Si2GeO6 (space group Cm) was studied in r²SCAN, where its mean distance from Ge to its 6 nearest neighbours equals 1.876 Å and its mean distance from Si to its 6 nearest neighbours equals 1.795 Å.